Calculated properties

crystal, case, method, remark, "initial state energy (EIS) with respect to the isolated neutral DB, gaseous H₂ and a hole at the Si₀.₅Ge₀.₅ valence band edge [eV]", ETS relative to isolated DB⁰ + H₂(g) + h⁺ at the Si₀.₅Ge₀.₅ VBM [eV], "energy of the final configuration relative to an isolated uncharged dangling bond, H₂ in vacuum and a hole at the valence-band maximum of Si₀.₅Ge₀.₅ [eV]"
SiO2 on Si0.5Ge0.5(001) strained to Si, "Si dangling bond (backed by two Si and one Ge, a centre of the Pb family) near the interface, 0.9 Å into the Si0.5Ge0.5 from interface 1, total charge +1, reaction: Si-H + H in a bond of the channel → bare Si + H2", HISS, one path at one site in one model; the same calculation in HSE06 missed its lab check, -0.38, 1.22, 0.37